First-principles data

At the r2SCAN+rVV10 level, Ir$_3$Mn in Pm-3m, No. 221 (remark: doubtful: it includes the strain energy of another functional's geometry) shows a heat of formation of -0.22 eV per atom.
According to DFT-PBEsol, Ag$_4$La$_2$Mg$_4$Nd in Immm, No. 71 has a heat of formation of -0.22 eV per atom.
According to DFT-PBEsol, Mn$_{\mathrm{Cu}}$ in CuSr$_2$ in I4/mcm, No. 140 (on 1 of 8 sublattice sites) has a substitutional energy of 1.31 eV.
At the DFT (r2SCAN) level, La$_{\mathrm{Ca}}$ in Ca$_2$CuO$_3$ in Immm, No. 71 (on 1 of 10 sublattice sites) (remark: doubtful) shows a substitutional energy of -1.08 eV.
At the HSE06+D3(BJ) level, V$_{\mathrm{S}}^{0}$ in Hf$_2$SSe$_7$Zr$_2$ in P3m1, No. 156 (periodic cell with 48 atoms) (remark: doubtful: the moment doesn't fit the electron count, so bands are partly filled on this k-mesh) shows a computed energy gap between occupied and unoccupied states of 0.000 eV, a total spin moment m$_s$ of the cell of 1.5 Bohr magnetons and a largest atomic spin magnetic moment of 0.168 Bohr magnetons.
At the MS0 level, CuNiZr$_4$ in P4/mcc, No. 124 shows an electronic density of states near the Fermi level (within about 0.4 eV) of 1.165 states/eV per atom.
According to DFT-PBEsol, BiCu$_3$Te$_4$ in Fmm2, No. 42 has an electronic density of states near the Fermi level (within about 0.4 eV) of 0.523 states/eV per atom.
At the PET-OMat-S+D3(BJ) (machine-learned potential) level, BiSbSeTe$_2$ in R3m, No. 160 shows a bulk modulus B$_0$ of 35 GPa.
At the r2SCAN+rVV10 level, NPbTi$_2$ in R-3m, No. 166 shows an atomic volume of 15.1 Å^3/atom.
According to DFT-PBEsol, the (010) face of MgPb$_2$SSe$_2$ in Imm2, No. 44 (film 11.8 angstroms in thickness) has a specific surface energy of 0.19 J m⁻².
At the DFT-PBEsol level, MoO$_4$Ta in Cmmm, No. 65 shows an atomic volume of 11.3 Å^3/atom.
At the PET-OMat-S (machine-learned potential) level, Pt$_{\mathrm{Ag}}$ (11-fold site) in Ag$_7$Au$_2$ in P-62m, No. 189 (on 1 of 21 sublattice sites) shows a substitutional energy of -0.08 eV.
At the DFT-PBEsol level, the (110) surface of MgRhPdZn in F-43m (6.4 Å film) shows a work function φ of 4.48 eV.
According to DFT-PBEsol, Al$_{\mathrm{Ge}}$ in GeLi$_2$MgS$_4$ in I-4, No. 82 (on 1 of 5 sublattice sites) has a total spin moment m$_s$ of the cell of 0.915 Bohr magnetons and a largest atomic spin magnetic moment of 0.076 Bohr magnetons.
At the hybrid DFT (HSE06) level, CoCu2In3 in C2/m shows an atomic volume of 16.0 Å^3/atom.
At the DFT-PBEsol level, Cu$_2$HfTe$_3$ in C2/m, No. 12 shows an average distance d$_{avg}$ from Hf to the 9 nearest atoms of 2.907 angstrom.
According to DFT-PBEsol, Bi$_{\mathrm{Ga}}$ in chalcopyrite CuGaTe$_2$ (on 1 of 8 sublattice sites) has a substitutional energy of 1.40 eV.
At the hybrid DFT (HSE06) level, the (0001) face of AgCu$_8$ in R-3, No. 148 (film 6.3 angstroms in thickness) shows an electronic density of states near the Fermi level (within about 0.2 eV) of 0.228 states/eV per atom.
According to SevenNet-0 (machine-learned potential), TiTaZnC in R3m has a bulk modulus B$_0$ of 129 GPa.
At the AM05 level, Cu$_{\mathrm{Au}}$ in AuLiP$_2$ in Cc, No. 9 (on 1 of 10 sublattice sites) (remark: doubtful: it includes the strain energy of another functional's geometry) shows a substitutional energy of 0.62 eV.
At the DD-RSH-CAM level, V$_{\mathrm{In}}^{0}$ in AlInLi$_2$Se$_4$ in I-42m, No. 121 (periodic cell with 40 atoms) (remark: doubtful) shows a computed largest energy gap near the Fermi level of 1.660 eV.
According to r2SCAN+D3(BJ), S$_{\mathrm{Se}}$ (6-fold site) in Sb$_2$Se$_2$Te in R3m, No. 160 (on 1 of 14 sublattice sites) has an a-axis lattice constant of 4.107 angstrom, a c-axis lattice parameter of 29.50 angstrom, a mean distance between the dopant and its 6 nearest neighbours of 2.946 angstrom and a relative change in volume per atom of -0.496 %.
At the N12 level, the (001) face of BeLiN in P2$_1$/c, No. 14 (film 9.4 angstroms in thickness) shows a specific surface energy of 2.53 J m⁻².
At the DFT (LDA) level, the (110) face of Al$_4$InY$_5$ in P4/mmm, No. 123 (film 10.1 angstroms in thickness) shows an electronic density of states near the Fermi level (within about 0.2 eV) of 0.611 states/eV per atom.